[RPBE//r2SCAN+rVV10] Au(111) at a terrace loading of 7.7 F/nm², etch step *AuF + *F → AuF2(g) (the Au is an adatom, and takes F from the terrace), 1.16 nm² cell (remark: not checked against measurements): activation energy of the reverse reaction, measured from the adsorbed products = 1.06 eV
[HSE06 hybrid DFT] zinc blende InP in No. 216, lithium dopant on an indium site (LiIn), net spin 1 μB at charge -1 and 0 μB at charge -2 (remark: from an extrapolated curve; such values missed their lab check): lattice relaxation energy in charge state -1, starting from the relaxed structure of charge state -2 = 0.22 eV, electron–phonon coupling strength (Huang–Rhys factor) in charge state -1, from the geometry of charge state -2 = 19
[rev-vdW-DF2 with spin-orbit coupling] AbC AcB-stacked antiparallel bilayer SnS2, sites lettered from the bottom, anions in capitals (remark: not checked against measurements): interlayer electrostatic potential difference (top minus bottom, averaged over each layer's atoms) = 19.3 mV
[r2SCAN on r2SCAN+rVV10 geometries] bare W(110), C atom (bonded to H and 2 N, and to 2 W of the surface) of intact adsorbed 1,2,4-triazole, coverage 0.88 per nm²: Bader charge on C in the ground state = 0.22 e, final-state Bader charge of C, including the core-hole charge = -0.55 e, extra electrons in the adsorbate's Bader volumes with the core hole relative to the ground state (overestimate of charge transfer) = 0.75
[r2SCAN+rVV10] amorphous phase of HfO2, reaction Hf-O + H2O → Hf-OH + H-O of one molecule with one Hf-O bond, at one 2.48 Å bond picked as typical, with the attacked Hf bonded to 7 O, and the leaving O to 3 Hf at angles of 96° and 138° to the bond (remark: this method missed its lab check on reaction energies; a learned potential made the glass; other bonds change too; the search is unsure in glasses with a metal; includes a lasting rearrangement of the glass; the search may have missed a lower form): energy change on reaction, starting from the free gas and the gas-free glass (negative when favoured) = -0.34 eV
[PBE0-D3(BJ)//ωB97X-D3(BJ)] F atom elimination from C2F4 upon gas-phase electron capture to leave the C2F3⁻ anion, parent molecule: tetrafluoroethylene (remark: not checked against measurements): thermodynamic energy threshold E_thr at 0 K = 3.23 eV
[DFT-LDA] rutile polymorph of TiO2, (110) film strained 25% of the way to the lattice of SnO2, space group Ima2, the ideal rutile cell's axes a ≤ b, single domain at 0 K and fixed strain (remark: the same calculation in r2SCAN+rVV10 missed its lab check; functionals disagree on whether it's polar; the cell is polar, so this may be a frozen ferroelectric's response; its symmetry isn't settled; undoped rutile TiO2 comes out much too soft): average static permittivity ⟨ε_s⟩ = 500, static out-of-plane permittivity = 142, ε_s along a = 187, total (electronic + ionic) dielectric constant along b = 187, ε_c(0) = 1130
[HSE06-D3//r2SCAN+rVV10] Me3Al on the unpassivated InAs(110) surface, coverage 0.64 per nm², intact (remark: the same calculation in r2SCAN+rVV10 missed its lab check): adsorption energy referenced to half a gas-phase Al2Me6 dimer = -0.88 eV
[r2SCAN+rVV10] bare niobium (110) facet, etch step CCl4(g) → CCl (on 4 Nb) + 3 Cl (each on 3 Nb) (CCl4 breaking its C-Cl bond), 1.23 nm² cell (remark: not checked against measurements): E(product) − E(separated reactants) = -11.49 eV
[rev-vdW-DF2//r2SCAN+rVV10] clean silicon (001) 2×1 surface under an equibiaxial in-plane strain of +3.0%, reaction Ge2H6(g) → GeH3* + GeH3* (dissociative adsorption; the two halves go to facing atoms of two dimer rows) at whichever two nearby dimer atoms give the lowest path (bare Si and bare Si), 2.51 nm² cell (remark: r2SCAN+rVV10 missed its lab check on barriers; the path was followed in a higher electronic state): E_a from the adsorbed state = 0.56 eV, transition state energy with respect to the isolated reactants = -0.12 eV, reverse activation barrier E_a(rev) = 1.99 eV, overall barrier height, largest energy difference between any state and a later, higher one = 0.56 eV
[HSE06 ΔSCF on r2SCAN+rVV10 geometries] α-cristobalite SiO2(101) slab with single (Q3) silanols at a coverage of 4.9 nm⁻², C atom (in C4H12N, which has no bond to the surface; bonded to 2 H, N and C; one of 2 alike) of reacted HNEt2 (turned into C4H12N (with H from the slab, with no bond to the surface)), coverage 0.61 per nm² (remark: its lab check passed, but had no case like this; other products may be lower): C 1s XPS binding energy referred to the vacuum level of the surface before adsorption and calibrated to a single measured peak = 292.08 eV
[ωB97M-V//ωB97X-D3(BJ)] gas-phase dissociation SnH(OMe)3⁻ → SnH(OMe)2⁻ + OCH3 (remark: not checked against measurements): dissociation energy (T = 0 K) = 1.33 eV
[HSE06 on r2SCAN+rVV10 geometries] (11-20) 180° domain wall in wurtzite BeO, the armchair inversion boundary, at +2% biaxial strain across the polar axis (remark: not checked against measurements; small changes of the gap are unreliable): calculated band gap (of a single domain, on the supercell's k-mesh) = 9.21 eV, calculated band gap (with the walls, on the supercell's k-mesh) = 9.11 eV, upward shift of the valence band top from its single-domain position = 0.07 eV, conduction band minimum relative to that of a single domain = -0.03 eV
[r2SCAN meta-GGA] β-N4Si3, antimony dopant on a silicon site (SbSi), net spin 0 μB at charge +1 and 1 μB at charge 0 (remark: one charge is never the lowest (negative U)): ΔQ (+1/0) = 2.41 amu^½ Å, maximum atomic displacement between charge states +1 and 0 = 0.23 Å
[r2SCAN ΔSCF] orthorhombic Hf0.5Zr0.5O2 sandwiched between W(001) electrodes, O atom (bonded to 2 Hf at 2.10 to 2.14 Å and 2 W at 2.17 Å; 1.5 Å into the orthorhombic Hf0.5Zr0.5O2 from the electrode's outer plane that the polarization points towards) in a stack (remark: atoms' shifts narrowly missed their lab check; one small model of the interface; the shift's zero is unsure by a few tenths of an eV): O 1s core-level shift relative to the mean binding energy in orthorhombic Hf0.5Zr0.5O2 3 to 5.5 Å from the metal = 0.06 eV
[r2SCAN meta-GGA] InGaZnO4 (amorphous, low density, 4.75 g/cm³), O atom (bonded to 1 In, 1 Ga and 1 Zn; 3.96 Å from the defect) at interstitial H (charge +1; as a hydroxyl; nearest metals Zn at 2.5 Å, In at 2.6 Å, Zn at 2.6 Å, In at 2.8 Å and In at 3.0 Å) (remark: such values missed their lab check; a learned potential made the glass): ¹⁷O C_Q = 3.89 MHz, asymmetry parameter η of the electric field gradient tensor = 0.81
[rev-vdW-DF2//r2SCAN+rVV10] bare Cu(111), reaction [C11H19O2]* + HfCp(NMe2)3 → NMe2* + [C11H19O2]Hf(C5H5)(NMe2)2* (HfCp(NMe2)3 = (cyclopentadienyl)tris(dimethylamido)hafnium) at a full inhibitor layer of 2,2,6,6-tetramethyl-3,5-heptanedione (enol) (bound by Hthd → C11H19O2* + ½ H2; 1.3 per nm²), 1.48 nm² cell (remark: not checked against measurements; a product has no bond to the surface, and might desorb): reaction energy from the separated reactants to the adsorbed products = -1.65 eV
[r2SCAN + dilute-defect thermodynamics] Mo3Si in No. 223, vacancy on the molybdenum sublattice (VMo) (remark: not checked against measurements): low-temperature effective formation energy at exact stoichiometry = 2.11 eV
[PBEsol + transition-state theory with r2SCAN vibrations] AlAu in No. 11, vacancy on the gold sublattice (VAu), cell with β = 92° (remark: the same calculation in r2SCAN missed its lab check on diffusion in compounds; a lower path may exist): lg D of the migrating defect in the [010] direction (b axis), D in cm² s⁻¹, 300 °C = -9.7
[r2SCAN + T-matrix and Boltzmann transport] wurtzite GaN in No. 186, fluorine dopant on a nitrogen site (FN), charge +2, no free-carrier scattering, averaged over directions (remark: this method missed its lab check on dopants that give free carriers; the defect's scattering is probably a little low): n_defect for a 10% reduction in κ_L at 300 K = 5.3e+18 cm⁻³, n_defect for a 50% reduction in κ_L at 300 K = 9.3e+19 cm⁻³
[transition-state theory on optB88-vdW//r2SCAN+rVV10] clean (110) surface of molybdenum, reaction Mo(C6H6)2 → C12H11Mo* + H* (by C-H scission) at a full inhibitor layer of butanethiol (bound by BuSH → C4H9S* + ½ H2; 5.9 per nm²), less one molecule per cell,, 1.54 nm² cell, gas at 10 Pa (remark: not checked against measurements; a spectator ligand has slipped on or left its metal; a structure isn't fully relaxed; with estimated vibrations): decadic logarithm of the reaction probability per incident molecule at 250 °C = -27.9
[PBE0-D3(BJ)//ωB97X-D3(BJ)] gas-phase dissociative ionization e⁻ + In(OMe)2 → In(OMe) + OCH3⁺ (rearranged) + 2 e⁻ (remark: not checked against measurements): thermodynamic energy threshold E_thr at 0 K = 8.42 eV
[r2SCAN+rVV10] 2H-MoS2, germanium dopant on a molybdenum site (GeMo): closest germanium–sulfur distance, charge state -1 = 2.40 Å, Ge off-site displacement, q = -1 = 0.06 Å, closest germanium–sulfur distance, charge state -2 = 2.40 Å, Ge off-site displacement, q = -2 = 0.03 Å
[r2SCAN+rVV10] Mg-doped wurtzite ZnO with Mg on 58.3% of cation sites, stress-free, one quasi-random Mg28Zn20O48 cell (remark: not checked against measurements): electromechanical coupling factor kt² = 18.1 %